r²SCAN-D4//ωB97X-D3(BJ) run on gas-phase ion-pair formation e⁻ + InMe2(hfac) → InMe2⁺ + hfac⁻ + e⁻, hfac: hexafluoroacetylacetonato (remark: not checked against measurements) finished: thermodynamic energy threshold E_thr at 0 K = 6.25 eV
CCSD(T)//ωB97X-D3(BJ) run on gas-phase dissociative ionization e⁻ + SiH3(OMe) → SiH2(OMe)⁺ + H + 2 e⁻ (remark: not checked against measurements) finished: thermodynamic energy threshold E_thr at 0 K = 10.92 eV
r²SCAN-D4//ωB97X-D3(BJ) run on gas-phase ion-pair formation e⁻ + Ca(allyl) → Ca⁺ + allyl⁻ + e⁻ (remark: not checked against measurements) finished: thermodynamic energy threshold E_thr at 0 K = 7.30 eV
r²SCAN-D4//ωB97X-D3(BJ) run on the gas-phase dissociative electron attachment e⁻ + Ti(NMe2)2(OH)2 → Ti(NMe2)(OH)2⁻ + NMe2 (remark: not checked against measurements; a ground state's spin is unsure) finished: thermodynamic energy threshold E_thr at 0 K = 3.06 eV